Simulation summary

MgMnTe2 in #115; r2SCAN+rVV10; energy offset ΔE to the next same-spin valence band 0.00 eV
Pr2Br5 in P21/m; r2SCAN+rVV10; energy offset ΔE to the next same-spin valence band 0.00 eV
double perovskite Sr2NiMoO6 in #87; r2SCAN+U; energy offset ΔE to the next same-spin valence band 0.15 eV
Cs2USe2Br2 in #139; r2SCAN+rVV10; energy offset ΔE to the next same-spin valence band 0.04 eV
Rb4ScPu3Se8 in #166; r2SCAN+rVV10; energy offset ΔE to the next same-spin valence band 0.00 eV; energy separation between the spin-up and spin-down valence-band maxima 1.25 eV
K2Co(SeO3)2 in #12; r2SCAN+U; energy offset ΔE to the next same-spin valence band 0.04 eV
K3NaTc2O8 in #12; DFT-r2SCAN; energy offset ΔE to the next same-spin valence band 0.05 eV
Zn2MnPd2O8 in C2/m; DFT-r2SCAN; energy offset ΔE to the next same-spin valence band 0.01 eV
ThCmO4 in #141; DFT-r2SCAN; energy offset ΔE to the next same-spin valence band 0.00 eV
Ba3MnFe2O8 in #164; r2SCAN+U; energy offset ΔE to the next same-spin valence band 0.00 eV
KTlTcBr6 in #163; r2SCAN+rVV10; energy offset ΔE to the next same-spin valence band 0.34 eV
KFePdO4 in P2/m; r2SCAN+U; energy offset ΔE to the next same-spin valence band 0.48 eV
GdI3 in #148; r2SCAN+rVV10; energy offset ΔE to the next same-spin valence band 0.04 eV
MnSe in #166; DFT-r2SCAN; energy offset ΔE to the next same-spin valence band 0.00 eV
AmSbO4 in #14; DFT-r2SCAN; energy offset ΔE to the next same-spin valence band 0.00 eV
Fr2KAmF6 in #225; DFT-r2SCAN; energy offset ΔE to the next same-spin valence band 0.00 eV